Simulation summary

aluminum nitride AlN, H(i)–Hf(Al) complex, charge -1, spin 1/2, about C1 symmetry, nucleus: Al with 4 N at 1.88 to 1.95 Å, 3.01 Å from the atom with the most spin by r2SCAN on HSE06 geometries => aluminum-27 nuclear quadrupole coupling eQV_zz/h -2.44 MHz, atomic spin population (Voronoi partitioning) 0.137 electrons
sapphire (Al2O3), Mg(Al)–Ge(Al) complex, charge -1, spin 1/2, about C3 symmetry, nucleus: Al with 6 O at 1.84 to 1.99 Å, 3.5 Å from the atom with the most spin, mean of 3 alike by HSE06 (remark: this charge is never the stable one) => aluminum-27 nuclear quadrupole coupling eQV_zz/h 2.28 MHz, η_EFG 0.32, atomic spin population (Voronoi partitioning) 0.002 electrons, s-orbital spin population in the atom's PAW sphere 0.001 electrons, local p-channel spin population (PAW-sphere projection) 0.001 electrons, d-projected spin magnetization within the atom's PAW sphere 0.001 electrons